[OFR2] SnIn7Ba2 in P-4m2, pressure: 2 GPa (remark: doubtful): density of electronic states g(E) within roughly 0.2 eV on either side of the Fermi level = 0.271 states/eV per atom